* MgCN2 in R-3m, no. 166, Mg-site Co, site fraction 1/16: DFT-HSE06 (remark: doubtful: two programs disagree under PBEsol) calculated HOMO-LUMO energy gap ΔE_HL 4.050 eV, total magnetic moment per cell 3 Bohr magnetons, largest atomic spin magnetic moment 2.691 Bohr magnetons
* GaAl6N7 in Imm2, no. 44: MACE-MPA-0 (machine-learned potential) enthalpy of formation -1.3 eV atom⁻¹
* Li2TiO3 in C2/c, no. 15, neutral O vacancy (site 1 of 2), 36-site supercell: DFT-PBEsol (remark: doubtful: the cell isn't fully relaxed) calculated widest gap in the density of states around E_F 2.388 eV, calculated HOMO-LUMO energy gap ΔE_HL 0.000 eV
* CoO8Cl2, 2D slab: HSE12s ionization energy 10.2 eV